Simulation summary

DFT (r2SCAN) run on ordered Cs1.5Rb1.5Bi (P3m1, #156) finished: K0 = 9 GPa
MACE-MPA-0 (machine-learned potential) run on L12 Ni3Ge finished: K0 = 189 GPa
MACE-MPA-0+D3(BJ) (machine-learned potential) run on Cd2Hg4SeS5 (P1) finished: K0 = 54 GPa
MACE-MPA-0 (machine-learned potential) run on ZrNbAlC (P-3m1, #164) finished: K0 = 138 GPa
DFT (PBEsol) run on CoTi2Si2 (P4/mbm, #127) finished: K0 = 180 GPa
SevenNet-0 (machine-learned potential) run on Sc5RuAl4 (P4/mmm, #123) finished: K0 = 85 GPa
MACE-MPA-0 (machine-learned potential) run on ordered In0.4Ga0.6P0.8As0.2 (Imm2, #44) finished: K0 = 72 GPa
DFT (PBEsol) run on AmP (Fm-3m, #225) finished: K0 = 84 GPa
MACE-MPA-0 (machine-learned potential) run on Y5ScGa2O2 (Amm2, #38) finished: K0 = 74 GPa
MACE-MPA-0 (machine-learned potential) run on MgYSn2 (I4/mmm) finished: K0 = 49 GPa
DFT (r2SCAN) run on Ag7InSn2 (C2/m, #12) finished: K0 = 83 GPa
PET-OMat-S (machine-learned potential) run on ScIn2N3 (Immm, #71) finished: K0 = 168 GPa